First-principles data

Task: estimate the DFT-r2SCAN result for La2V2N5 (space group C2/m).
Answer: calculated bandgap 0.00 eV

Task: estimate the DFT-HSE06 result for K2NdErTe4 (space group P2/m) (remark: 4f levels left out).
Answer: calculated bandgap 1.86 eV

Q: What does DFT-HSE06 give for Cs2AcU3O12 (space group R-3m)?
A: The calculated bandgap is 0.00 eV.

Q: What does DFT-HSE06 give for C18H24F12N8NiP2 (space group P-1)?
A: The calculated bandgap is 4.28 eV.

Q: What does DFT-r2SCAN give for Sr3Sc2O5Te (space group P4/mmm)?
A: The calculated bandgap is 2.75 eV.

Task: estimate the DFT-HSE06 result for Ba4AsSe2I (space group P2/m).
Answer: calculated bandgap 0.93 eV

Q: What does DFT-HSE06 give for Ac2CoRhO6 (space group P21/c)?
A: The calculated bandgap is 1.10 eV.

Q: What does DFT-r2SCAN give for Cs2Np3O8(SeO3)2 (space group P-1)?
A: The calculated bandgap is 1.12 eV.

Task: estimate the DFT-HSE06 result for Na6TiCl8 (space group R-3m).
Answer: calculated bandgap 2.90 eV

Task: estimate the DFT-HSE06 result for Na2ZnP2O7 (space group P42/mnm).
Answer: calculated bandgap 6.11 eV

Task: estimate the DFT-HSE06 result for Cu4AuBi (space group F-43m).
Answer: calculated bandgap 0.00 eV

Task: estimate the DFT-HSE06 result for BaLa2Ta2N6 (space group I4/mmm).
Answer: calculated bandgap 0.49 eV

Task: estimate the r²SCAN+rVV10 result for C14H20CoN10O8 (space group P-1).
Answer: calculated bandgap 1.85 eV

Task: estimate the DFT-HSE06 result for KNaZnO2 (space group C2/c).
Answer: calculated bandgap 3.45 eV

Q: What does DFT-HSE06 give for K5NaH6 (space group C2/m)?
A: The calculated bandgap is 4.30 eV.

Q: What does DFT-HSE06 give for NaLi3CoTeO6 (space group C2)?
A: The calculated bandgap is 3.86 eV.

Q: What does DFT-HSE06 give for CaB2TeO6 (space group R-3)?
A: The calculated bandgap is 4.16 eV.

Q: What does DFT-r2SCAN give for Ti4Mn2In5 (space group P2/m)?
A: The calculated bandgap is 0.00 eV.

Q: What does DFT-r2SCAN give for Zr2AgZn (space group P4mm)?
A: The calculated bandgap is 0.00 eV.

Q: What does DFT-HSE06 give for Ba2SnS4 (space group P21/c)?
A: The calculated bandgap is 3.03 eV.

Task: estimate the r²SCAN+rVV10 result for Ca4PbPo5 (space group I4/mmm).
Answer: calculated bandgap 1.18 eV

Q: What does DFT-HSE06 give for Sr2BiSnO6 (space group P21/c)?
A: The calculated bandgap is 0.00 eV.

Q: What does DFT-HSE06 give for Mg3(TeO3)2Cl2 (space group C2/m)?
A: The calculated bandgap is 4.81 eV.

Task: estimate the DFT-HSE06 result for C13H14N6O3 (space group P-1).
Answer: calculated bandgap 4.25 eV